formula & symmetry & theory & elastic shear modulus [GPa] & E [GPa] \\
\hline
PdIn$_{3}$ & Pnma, No. 62 & r²SCAN & 28 & 76 \\
Pd$_{4}$InAl & P4/nmm, No. 129 & r2SCAN+rVV10 & 55 & 148 \\
Ca$_{8}$Mn$_{15}$SiBP$_{15}$ & P1, No. 1 & r²SCAN & 45 & 110 \\
CaTbFeCoSi$_{4}$ & P2$_{1}$/m, No. 11 & r²SCAN & 70 & 172 \\